Simulation summary

reaction Ni(iPr-dad)2* → Ni(iPr-dad)* + iPr-dad* on Ni/Si-terminated NiSi(111) precovered with 2.6 Si per nm², 1.54 nm² cell, iPr-dad: 1,4-diisopropyl-1,4-diazabutadiene by rev-vdW-DF2 (remark: the saddle has no imaginary mode on a rigid slab; the surface itself rearranges; DFT didn't follow the whole path) -> Ni-C distance in the transition state (breaking bond) 2.17 Å, net Bader charge on the adsorbate in the transition state -0.99 e, zero-point correction to the forward barrier -0.04 eV
splitting of Ni(CO)4* into Ni(CO)3* and CO* on the silicon-terminated (111) face of NiSi2 already carrying 15.6 adsorbed nickel atoms per square nanometer, 1.15 nm² of surface per periodic cell by rev-vdW-DF2 (remark: the saddle is mainly another motion than the bond's breaking) -> Ni-C distance in the transition state (breaking bond) 1.82 Å, magnitude of the transition state's imaginary frequency (rigid slab) 37 cm-1, net Bader charge on the adsorbate in the transition state -0.48 e, zero-point correction to the forward barrier -0.02 eV